Computed values

a single adatom of Mo on Al(111) with one quarter of its top-layer sites taken by Mg was studied in transition-state theory on r2SCAN+rVV10 (remark: not checked against measurements; the adatom is metastable, as it's lower once it enters or rearranges the surface; a lower route may have been missed; functionals disagree on its spin; the added element's arrangement is assumed; the prefactor is assumed, and may be tenfold off), where its rate per path of exchange with a surface atom (25 °C) equals 1200 s⁻¹, its rate per path of exchange with a surface atom (100 °C) equals 96000 s⁻¹, its rate per path of exchange with a surface atom (250 °C) equals 1.3e+07 s⁻¹ and its rate per path of exchange with a surface atom (400 °C) equals 2.1e+08 s⁻¹.